Calculated properties

| crystal | symmetry | theory | rhodium 4d density of states at the Fermi energy per eV per rhodium atom | indium 5s density of states at the Fermi energy per eV per indium atom | indium 5p density of states at the Fermi energy per eV per indium atom |
|---|---|---|---|---|---|
| Li2RhIn | F-43m | DFT-r2SCAN | 0.49 | 0.058 | 0.55 |